Simulation summary

DFT-PBEsol predicts that LaIrGe2 (Cmcm) has a calculated VBM–CBM gap of 0.00 eV.
HISS predicts that the LaNi$_4$In$_6$(001) surface (I-42m) (14.2 Å thick layer) has a calculated VBM–CBM gap of 0.00 eV.
DFT-HSE06 predicts that InGa$_2$Al$_2$P$_3$Sb$_2$ (C2) has a calculated VBM–CBM gap of 1.23 eV.
DFT-HSE06 gives the RhNi$_3$(100) surface (I4/mmm) (7.1 Å thick layer) a calculated VBM–CBM gap of 0.00 eV.